DFT results

Within DFT-r2SCAN, Ti6Zn2CN (Fm-3m) is found to have a magnetisation of 0.046 T and a spin polarisation at Fermi level of 0.0 %.
La2MgIn3 (Fmmm) was studied in DFT-r2SCAN, where its permittivity at 633 nm (ε1) equals -4.4 and its permittivity at 633 nm (ε2) equals 21.
Within GW (G0W0 from r²SCAN), MnGaAlSe4 (I-4) is found to have a calculated band gap of 3.47 eV.
V2B (I4/mcm) was studied in DFT-r2SCAN, where its colour CIELAB (L*) equals 80, its colour CIELAB (a*) equals 1, its colour CIELAB (b*) equals 1 and its colour CIELAB (C*) equals 2.
Y2ScAl3 (P4/mmm) was studied in DFT-r2SCAN, where its colour CIELAB (L*) equals 82, its colour CIELAB (a*) equals -2, its colour CIELAB (b*) equals 3 and its colour CIELAB (C*) equals 4.
Within DFT-r2SCAN, Ce2O2S (P-3m1) is found to have an electron mass (in the ab plane) of 2.5 m_e and an electron mass (along c) of 2.1 m_e.
NaBa3Pu2O9 (Cm) was studied in DFT-r2SCAN, where its formation energy equals -2.94 eV per atom.
Ti2PdAu2 (Cmcm) was studied in DFT-r2SCAN, where its nearest neighbours (Ti–Pd) equals 2.74 Å and its nearest neighbours (Ti–Au) equals 2.77 Å.